First-principles data

Task: estimate the r2SCAN+rVV10 result for cubic Ru9Zn6GeSb8(111) in Fm-3m.
Answer: surface energy per unit area 1.88 J/m^2